Q: What does rev-vdW-DF2 give for CH2CHCH2 adsorbed on Si-terminated PtSi(011) (axes b < a < c) precovered with 15.8 Si per nm² (periodic surface cell of 1.58 square nanometres) (remark: the surface itself rearranges; the search may have missed a lower arrangement of the layer)?
A: The shortest bond from adsorbate C to surface Si is 1.92 Å, the longest C-H bond length within the adsorbate is 1.11 Å and the C-C bond length within the adsorbate is 1.54 Å.

Task: estimate the rev-vdW-DF2 result for Cp adsorbed on Co/Si-terminated CoSi(100) precovered with 15.4 Si per nm² (periodic surface cell of 1.17 square nanometres).
Answer: shortest bond from adsorbate C to surface Si 1.94 Å and longest C-C bond length within the adsorbate 1.57 Å